Simulation summary

Compound & System & Theory & Product C-La separation across the intended bond [Å] \\
\hline
LaF$_3$(0001) & ligand transfer F* + Al(C2H5)3 → C2H5* + AlF(C2H5)2, which hands C2H5 to a top La atom (originally bonded to 9 F), cell area 1.33 nm² & r²SCAN+rVV10 & 3.60 \\